Calculated properties

| Formula | Case | Theory | Remark | Wave number (harmonic) [1/cm] |
|---|---|---|---|---|
| amorphous SiO2 with 4.1 OH per nm² | band of the Si-O stretch of OH bonded to Hf and Si (one mode per cell) at the reacting site before the step (O)2HfCl2* + H2O → (O)2HfCl(OH)* + HCl (earlier: HfCl4 binds at O-H and loses Cl as HCl, then the grafted group loses Cl as HCl to another O-H), 1.5 nm² cell | DFT (PBEsol) | such values missed their lab check in r2SCAN+rVV10; one small patch, and a learned potential made the glass | 794 |